| crystal | symmetry | case | theory | remark | formation energy [eV] |
|---|---|---|---|---|---|
| ZrPdZn11 | P-1 | neutral Pd-on-Zn antisite (next to 1 Pd, 9 Zn and 2 Zr), 26-atom cell, from the pure elements | PET-OMAD-S (machine-learned potential) | - | -0.65 |
| Ni5Si3 | No. 193 | neutral Va_Ni (5-fold site), 32-atom supercell, Ni-rich conditions | DFT-HSE06 | doubtful: it includes the strain energy of another functional's geometry | 1.34 |
| HfTi3Mo4C8 | P2/m | neutral Hf-on-Ti antisite (site 2 of 2), 32-atom cell, from the pure elements | DFT-HSE06 | doubtful: it includes the strain energy of another functional's geometry | 0.16 |
| Sc5Sb4Se | No. 71 | neutral Sb_i, 30 atoms per supercell, pure elements as reference | DFT (LDA) | doubtful: it includes the strain energy of another functional's geometry | 2.18 |
| IrCo2Al4 | No. 166 | neutral Co_Ir, 28 atoms per supercell, pure elements as reference | SevenNet-0 (machine-learned potential) | - | 0.81 |
| IrPt6Pd | No. 123 | neutral Va_Ir, 32 atoms per supercell, pure elements as reference | GAM | doubtful: it includes the strain energy of another functional's geometry | 0.51 |
| Ca2LaCu4Ga2 | C2/m | neutral Ca vacancy, 27-atom cell, from the pure elements | DFT-r2SCAN | - | 2.18 |
| H4FeO2Br2 | C2/m | neutral O vacancy, 36-atom cell, from the pure elements | r2SCAN+rVV10 | doubtful: it includes the strain energy of another functional's geometry | 3.32 |
| In2GaAlP4 | Pc | neutral In-on-Al antisite, 32-atom cell, from the pure elements | DFT-r2SCAN | - | 0.65 |
| Nb4AsP3 | No. 7 | neutral P_As, 32 atoms per supercell, pure elements as reference | DFT-PBEsol | - | -0.77 |
| Ir2Al3 | No. 164 | neutral Kr_i, 45-atom supercell, Al-rich conditions | r2SCAN+SOC | - | 4.56 |
| TaRuCoGa | No. 216 | neutral Va_Ru, 32 atoms per supercell, pure elements as reference | r2SCAN+rVV10 | doubtful: it includes the strain energy of another functional's geometry | 2.09 |